{"compound": "Mo4S6TeSe", "system": "sheet", "method": "PET-OMat-S (machine-learned potential)", "energy of mixing from Mo2S3Se and Mo2S3Te as such sheets [meV/atom]": -2.973}